Computed values

Co2Al2Si (space group P-3m1) by mBEEF => DOS near E_F (about ±0.2 eV) 0.580 states/eV per atom
V2Au (space group C2/m), +1% biaxial strain in the (100) plane, other dimensions held by r²SCAN => DOS near E_F (about ±0.2 eV) 0.951 states/eV per atom, E_strain 3.553 meV per atom, average in-plane stress (tensile positive) 3.800 GPa
SrAg4Zn (space group P-6m2) by HISS (remark: doubtful) => DOS near E_F (about ±0.2 eV) 0.377 states/eV per atom
NbPt6Sn (space group P4/mmm) by HSE => DOS near E_F (about ±0.2 eV) 0.454 states/eV per atom
MnV2B4 (space group Immm), on the lattice of MnFe2B4 by r²SCAN+rVV10 => DOS near E_F (about ±0.2 eV) 0.325 states/eV per atom, spin polarization around the Fermi energy 3.84 %, maximum local spin moment 1.952 μ_B, M_orb for the most magnetic atomic species -0.008 μ_B
Y2Au6Al (space group C2/m) by SG4 => DOS near E_F (about ±0.2 eV) 0.412 states/eV per atom
ZrRuSb (space group P31m) by rSCAN => DOS near E_F (about ±0.2 eV) 0.442 states/eV per atom
ScAg5As (space group P4/mmm), +2% biaxial strain in the (001) plane by r²SCAN => DOS near E_F (about ±0.2 eV) 0.471 states/eV per atom, E_strain 2.598 meV per atom, average in-plane stress (tensile positive) 1.166 GPa